Computed values

formula & space group & method & result \\
\hline
Bi$_{3}$Hf$_{5}$Zn & P6$_{3}$/mcm & DFT-r2SCAN & density of states at the Fermi energy including spin-orbit interaction 0.44 per eV per atom \\
BaCuFeF7 & C2 & r2SCAN+U & distance to the convex hull 0.0 meV/atom; ρ$_{calc}$ 4.93 g/cm3 \\